Calculated properties

According to PET-OMat-S (machine-learned potential), a neutral vacant Ni site (7-fold site) in Ca3Pt2Ni7 (space group R-3m) (36-atom cell, from the pure elements) has a formation energy of 1.30 eV.

At the r²SCAN level, a neutral vacant Nb site (site 3 of 3) in Nb2TiC3 (space group C2/m) (36-atom cell, from the pure elements) shows a formation energy of 5.44 eV.